Computed values

crystal	case	functional	remark	result
As dangling bond (backed by two Ga and one In) with added OH near the interface of Al2O3 on In0.5Ga0.5As(110)	1.0-Å depth in In0.5Ga0.5As relative to interface 2, where the lower (110) face of In0.5Ga0.5As meets Al2O3	HISS	one site in one model; one charge is only metastable; a lower structure may be missing; the passivant also bonds to other atoms; the same calculation in HSE06 missed its lab check	ε(0/-1) − E_VBM, In0.5Ga0.5As 1.51 eV; ε(0/-2) − E_VBM, In0.5Ga0.5As 1.47 eV; ε(-1/-2) − E_VBM, In0.5Ga0.5As 1.43 eV
an As vacancy near the interface of pseudomorphic In0.5Ga0.5As on InP(001)	0.8 Å into the In0.5Ga0.5As from interface 1	HISS	one site in one model; one charge is only metastable; the same calculation in HSE06 missed its lab check	ε(-2/-3) − E_VBM, In0.5Ga0.5As 1.42 eV